First-principles data

crystal & case & theory & remark & result \\
\hline
(11$\bar{2}$0) face of alpha-AlF$_{3}$ & reaction Al(acac)2* + F* → Al vacancy + AlF(acac)2(g) at a top Al atom (originally bonded to 5 F), surface unit cell of 1.39 nm² & r2SCAN+rVV10 & not checked against measurements; a state may be metastable & energy required for desorption of the etch product 5.05 eV \\
amorphous multicomponent oxide with In, Ga and Zn cations in a mole ratio of 4:2:3 & O atom (neighbours Zn at 1.89 Å (which has 4 O), Zn at 1.94 Å (4 O), In at 2.02 Å (6 O); 3.25 Å from the defect) at an O vacancy holding one H (charge -1; as H on metal; the missing O was bonded to 2 In and 1 Ga; nearest metals Ga at 1.7 Å, In at 2.1 Å, Zn at 2.7 Å, In at 3.4 Å and Zn at 3.5 Å) & LAK on r2SCAN geometries & such values missed their lab check; a learned potential made the glass; it may ionize in a larger cell; metals trap two of the electrons, and in HSE06 such forms are almost never as stable as charge +1; includes a lasting rearrangement of the glass & ¹⁷O C_Q 3.86 MHz; asymmetry η$_{Q}$ of the quadrupole coupling tensor 0.66 \\